crystal & system & functional & remark & result \\
\hline
(0001) face of beta-Si$_3$N$_4$ carrying 6.0 NH$_2$ sites and 6.0 NH sites per nm² & band of the Si-N stretch of NH2 bonded to Si (mixed with the motion of the slab's own bonds; the lower in wavenumber of 2 such; one mode per cell) at the reacting site after the step N-H* + Hf(NEtMe)4 → N-Hf(NEtMe)3* + HNEtMe, cell area 1.5 nm² & PBEsol & not checked against measurements; the product may have lower forms; less sure, as it couples to atoms that were held & per-cell infrared absorption intensity for light polarized normal to the surface 21 km/mol \\
adsorbate-free Co(0001) & band of the skeletal bend at C bonded to two C, Co and N (mixed with the Co-C stretch of C bonded to two C, Co and N; the highest in wavenumber of 3 such; one mode per cell) at the reacting site after the step aniline → NHPh* + H* (aniline dissociates at a bond to H), cell area 0.8 nm² & r2SCAN+rVV10 & not checked against measurements; the product may have lower forms & per-cell infrared absorption intensity for light polarized normal to the surface 1.4 km/mol \\
α-cristobalite SiO2(101) with 4.9 single silanols per nm² & band of the skeletal bend at N bonded to two C and Si (mixed with the skeletal bend at Si bonded to two C, N and O; rock of CH3 bonded to C; one mode per cell) at the reacting site after the step O-H* + SiMe3(NEt2) → O-SiMe2(NEt2)* + CH4, 1.6 nm² cell & PBEsol & not checked against measurements; the product may have lower forms & per-cell infrared absorption intensity for light polarized normal to the surface 46 km/mol \\
bare Cu(100) & band of the umbrella of CH3 bonded to Si (3 modes per cell) at the reacting site after the step SiMe3(NMe2) → SiMe3* + NMe2*, 1.0 nm² cell & rev-vdW-DF2 & not checked against measurements; the product may have lower forms & per-cell infrared absorption intensity for light polarized normal to the surface 0.9 km/mol \\
hydroxylated α-Al$_2$O$_3$(0001) surface with 15.3 bridging OH groups per nm² & band of the rock of CH3 bonded to Al (mixed with the antisymmetric Al-O stretch of O bonded to three Al; bend of OH bonded to two Al; the highest in wavenumber of 3 such; one mode per cell) at the reacting site after the step O-SiMe3* + Al2Me6 → O-Al2Me5* + SiMe4 (earlier: SiMe3(NMe2) binds at O-H and loses NMe2 as HNMe2), cell area 1.4 nm² & r2SCAN+rVV10 & not checked against measurements; the product may have lower forms & per-cell infrared absorption intensity for light polarized normal to the surface 72 km/mol \\
otherwise H-covered Si(110) & band of the Si-H stretch of SiH bonded to Ge and two Si (one mode per cell) at the reacting site before the step Cl* + H* → HCl(g) (at two bonded surface atoms (Ge-Cl and Ge-H)), 1.3 nm² cell & r2SCAN+rVV10 & not checked against measurements & per-cell infrared absorption intensity for light polarized normal to the surface 6.1 km/mol \\
adsorbate-free W(110) & band of the antisymmetric Mo-C stretch of C bonded to Mo and O (mixed with the skeletal bend at C bonded to Mo and O; 2 modes per cell) at the reacting site after the step Mo(CO)6 → Mo(CO)5* + CO*, cell area 1.1 nm² & PBEsol & not checked against measurements; the product may have lower forms & per-cell infrared absorption intensity for light polarized normal to the surface 0.3 km/mol \\
adsorbate-free Ru(0001) & band of the skeletal bend at CH bonded to two C and Ru (mixed with the bend of CH bonded to two C and Ru; skeletal bend at Ru bonded to two C and 9 Ru; the 2nd highest in wavenumber of 3 such; one mode per cell) at the reacting site after the step RuCp2 → Ru(C5H5)* + C5H5*, cell area 1.0 nm² & PBEsol & not checked against measurements; the product may have lower forms & per-cell infrared absorption intensity for light polarized normal to the surface 0.0 km/mol \\
amorphous InGaZnO4 with 6.9 OH per nm² & band of the symmetric Zr-O stretch of OH bonded to In and Zr (one mode per cell) at the reacting site after the step O-ZrCl3* + H2O → O-ZrCl2(OH)* + HCl (earlier: ZrCl4 binds at O-H and loses Cl as HCl), 1.2 nm² cell & r2SCAN+rVV10 & not checked against measurements; one small patch, and a learned potential made the glass; other bonds also changed, which the equation doesn't show; the product may have lower forms; less sure, as it couples to atoms that were held & per-cell infrared absorption intensity for light polarized normal to the surface 4.9 km/mol \\
GaAs(110), with one OH on each top Ga and one H on each top As & band of the O-H stretch of weakly hydrogen-bonded OH bonded to Ga (one mode per cell) at the reacting site after the step O-H* + SiMe3(NMe2) → O-SiMe3* + HNMe2, 1.4 nm² cell & PBEsol & not checked against measurements; the product may have lower forms; rough, from few k-points & I$_{IR}$ per cell (in-plane, x + y) 140 km/mol \\
aminated monoclinic HfO$_2$(001) with surface densities of 3.8 bridging NH$_2$/nm² and 3.8 bridging OH/nm² & band of the bend of NH bonded to three Hf (mixed with the twist of NH2 bonded to two Hf; bend of OH bonded to three Hf; the lower in wavenumber of 2 such; 2 modes per cell) at the reacting site after the step N-H* + HfCl4 → N-HfCl3* + HCl, cell area 1.1 nm² & rev-vdW-DF2 & not checked against measurements; the product may have lower forms & per-cell infrared absorption intensity for light polarized normal to the surface 25 km/mol \\
adsorbate-free Mo(110) & band of the bend of SiH bonded to three Mo (the lower in wavenumber of 2 such; one mode per cell) at the reacting site after the step SiH4 → SiH3* + H*, cell area 1.1 nm² & PBEsol & not checked against measurements; the product may have lower forms & per-cell infrared absorption intensity for light polarized normal to the surface 1.4 km/mol \\
Ir(111) covered by a quarter monolayer of fcc-hollow O in a (2×2) structure & band of the rock of CH3 bonded to C (mixed with the C-C stretch of CH3 bonded to C; one mode per cell) at the reacting site after the step Ru(EtCp)2 → C14H17Ru* + H* (Ru(EtCp)2 dissociates at a C-H bond of an ethyl's CH3), cell area 1.0 nm² & PBEsol & not checked against measurements; the product may have lower forms & per-cell infrared absorption intensity for light polarized normal to the surface 0.0 km/mol \\
bare ZnO(10$\bar{1}$0) in the wurtzite structure & band of the symmetric Mo-O stretch of O bonded to Mo and three Zn (mixed with the Zn-O stretch of O bonded to Mo and three Zn; one mode per cell) at the reacting site after the step MoO2Cl2 → MoO2Cl* + Cl*, cell area 1.3 nm² & PBEsol & not checked against measurements; the product may have lower forms; rough, from few k-points & I$_{IR}$ per cell (in-plane, x + y) 470 km/mol \\
TiN(111) with a full layer of NH in place of the next N layer & band of the antisymmetric Ti-N stretch of NH bonded to three Ti (mixed with the antisymmetric Ti-N stretch of N bonded to Mo and three Ti; 13 modes per cell) at the reacting site after the step N-H* + MoO2Cl2 → N-MoO2Cl* + HCl, cell area 0.9 nm² & PBEsol & not checked against measurements; an idealized termination; the product may have lower forms; less sure, as it couples to atoms that were held & per-cell infrared absorption intensity for light polarized normal to the surface 1.3 km/mol \\
clean Si$_{0.5}$Ge$_{0.5}$(001) (2 × 1) & band of the Si-Si stretch of SiH2 bonded to C and Si (mixed with the motion of the slab's own bonds; one mode per cell) at the reacting site after the step SiH3CH3(g) → SiH2CH3* + H* (at the two atoms of one dimer (bare Si and bare Si)), cell area 2.5 nm² & PBEsol & not checked against measurements; the product may have lower forms & per-cell infrared absorption intensity for light polarized normal to the surface 0.6 km/mol \\
AlN(10$\bar{1}$0) passivated with one OH group on every outermost Al and one H atom on every outermost N & band of the antisymmetric deformation of CH3 bonded to N (12 modes per cell) at the reacting site after the step O-H* + Hf(NMe2)4 → O-Hf(NMe2)3* + HNMe2, cell area 0.9 nm² & rev-vdW-DF2 & not checked against measurements; the product may have lower forms & per-cell infrared absorption intensity for light polarized normal to the surface 11 km/mol \\
adsorbate-free Rh(111) & band of the antisymmetric deformation of CH3 bonded to two Rh (the higher in wavenumber of 2 such; one mode per cell) at the reacting site after the step OMe* → O* + CH3* (earlier: OMe is adsorbed alone), cell area 1.0 nm² & rev-vdW-DF2 & not checked against measurements; the product may have lower forms & per-cell infrared absorption intensity for light polarized normal to the surface 0.0 km/mol \\
hydroxylated anatase TiO2(001), with 4.7 terminal OH per nm² & band of the Ti-O stretch of OH bonded to Ti (mixed with the bend of OH bonded to Ti; torsion of OH bonded to Ti; the higher in wavenumber of 2 such; 4 modes per cell), 1.3 nm² cell & rev-vdW-DF2 & not checked against measurements; the real surface's full reconstruction is left out & per-cell infrared absorption intensity for light polarized normal to the surface 150 km/mol \\
H-covered In$_{0.5}$Ga$_{0.5}$P(001) 2×2 surface & band of the umbrella of CH3 bonded to Zn (one mode per cell) at the reacting site after the step Zn(CH3)2(g) + H* → ZnCH3* + CH4(g) (at a surface P atom; with one H on each dimer), cell area 1.3 nm² & rev-vdW-DF2 & not checked against measurements; the product may have lower forms & per-cell infrared absorption intensity for light polarized normal to the surface 0.1 km/mol \\